1. NiCoGa2 (P4/mmm): DFT (r2SCAN) lowest Γ-point phonon frequency excluding acoustic modes (imaginary reported as negative) 140.8 cm⁻¹
2. Ti4TaCu3 intermetallic (P4/mmm): DFT (r2SCAN) lowest Γ-point phonon frequency excluding acoustic modes (imaginary reported as negative) 58.57 cm⁻¹
3. cadmium magnesium zinc selenide Cd2Mg3ZnSe6 (P1): MACE-MPA-0 (machine-learned potential) lowest Γ-point phonon frequency excluding acoustic modes (imaginary reported as negative) 41.90 cm⁻¹
4. Al4NP2As (R3m): PET-OMat-S (machine-learned potential) lowest Γ-point phonon frequency excluding acoustic modes (imaginary reported as negative) 68.63 cm⁻¹
5. IrN2 (P21/c), -2.4% biaxial strain in the (010) plane: DFT-PBEsol lowest Γ-point phonon frequency excluding acoustic modes (imaginary reported as negative) 183.2 cm⁻¹
6. pyrite-type silica, at 1.5 GPa: vdW-DF3-opt1 lowest Γ-point phonon frequency excluding acoustic modes (imaginary reported as negative) 325.6 cm⁻¹
7. yttrium fluorosulfide (P63mc): DFT-PBEsol lowest Γ-point phonon frequency excluding acoustic modes (imaginary reported as negative) 60.56 cm⁻¹, direction-averaged optical dielectric constant 4.662, mean long-wavelength refractive index 2.159, Δn (ne − no) 0.072
8. ordered In0.25Al0.75S (P63mc): HSE06+D3(BJ) lowest Γ-point phonon frequency excluding acoustic modes (imaginary reported as negative) 17.58 cm⁻¹
9. beryllium mercury telluride BeHg4Te5 (I-4): PET-OMAD-S+D3(BJ) (machine-learned potential) lowest Γ-point phonon frequency excluding acoustic modes (imaginary reported as negative) 23.91 cm⁻¹
10. TaPt intermetallic (Cmcm): PET-OMat-S (machine-learned potential) lowest Γ-point phonon frequency excluding acoustic modes (imaginary reported as negative) 76.10 cm⁻¹
11. ordered Hg0.25Zn0.75Te (P-43m): hybrid DFT (HSE06) lowest Γ-point phonon frequency excluding acoustic modes (imaginary reported as negative) 36.71 cm⁻¹
12. GaAl3N4 (Amm2): DFT-PBEsol lowest Γ-point phonon frequency excluding acoustic modes (imaginary reported as negative) 168.7 cm⁻¹, average lattice thermal conductivity at 300 K 121.8 W/(m·K), lattice thermal conductivity (κxx + κyy + κzz)/3 at 300 K with one isotope per element 127.1 W/(m·K)